First-principles data

1. MnGa2S4 [I-4], +1.5% biaxial strain in the (001) plane: HSE06 highest spin moment of any atom 4.501 μ_B, strain energy 1.501 meV atom⁻¹, mean biaxial stress (tension positive) 0.709 GPa